Calculated properties

1. monoclinic MnZnF4(010) in P21/c, thickness t = 4.8 Å: DFT-HSE06 (remark: not the ground state) magnetization M 0.83 Bohr magnetons per atom
2. rhombohedral CoPt3(11-20) in R-3m, thickness t = 6.8 Å: DFT-r2SCAN magnetization M 0.80 Bohr magnetons per atom
3. MoCo8 in I4/mmm: DFT-PBEsol magnetization M 0.99 Bohr magnetons per atom
4. tetragonal TiMnAl2 in P4/mmm: SOGGA magnetization M 0.65 Bohr magnetons per atom